Calculated properties

crystal & symmetry & system & theory & result \\
\hline
monoclinic Rb2Gd4Pd2O9 & C2/m & - & r²SCAN & V/N 15.5 Å^3/atom \\
orthorhombic TlAsO3 & Pbcm & - & PBE & calculated electronic band gap 2.62 eV \\
monoclinic Cs4PdSn4 & C2/c & - & HSE06 & calculated electronic band gap 1.06 eV \\
cubic MnNiP & F-43m & - & r²SCAN & formation energy -0.48 eV atom⁻¹ \\
monoclinic LiBeN & P2_1/c & - & r²SCAN & modulus of rigidity 82 GPa; E 197 GPa \\
tetragonal NaCoSeCl & P4/nmm & u: 8.1, double counting: following, kelvin: 600 & PBEsol+DMFT at 600 K with U = 8.1 eV, paramagnetic & DMFT bandgap E_g in the PM phase 0.0 eV; DMFT mass enhancement 1.9; DMFT electronic specific heat coefficient per formula unit 16.7 mJ/(mol K²); largest long-lived local moment along one axis in paramagnetic DMFT 0.6 μ_B; max. local √⟨m_z²⟩ (DMFT) 1.68 μ_B \\
cubic Sr4Fe3PtO12 & Im-3m & - & PBE & net magnetization 0.60 μB/atom \\
AuBe5-type ZrNi5 & - & - & r²SCAN & V/N 12.2 Å^3/atom \\